Formula & Space group & Theory & Remark & Enthalpy of mixing ΔH_mix from the P2/m end members Zr4Zn2In5 and Hf4Zn2In5 [meV per atom] \\
\hline
In5Zn2Zr3Hf & No. 6 & rVV10 & doubtful: it includes the strain energy of another functional's geometry & -2.372 \\